First-principles data

- Al₈Re₄Ac (I4/mmm, #139): the learned potential PET-MAD, at its own relaxed structure and not DFT's V0 (MLIP-relaxed structure) 17.13 Å³/atom, ML-potential energy of formation for structures optimised with the same potential -0.311 eV per atom, ΔE_MLIP vs. competing phases (all phases MLIP-relaxed) 31 meV atom⁻¹
- Al₈Re₄Sc (I4/mmm, #139): the learned potential PET-MAD, at its own relaxed structure and not DFT's V0 (MLIP-relaxed structure) 14.87 Å³/atom, ML-potential energy of formation for structures optimised with the same potential -0.319 eV per atom, ΔE_MLIP vs. competing phases (all phases MLIP-relaxed) 76 meV atom⁻¹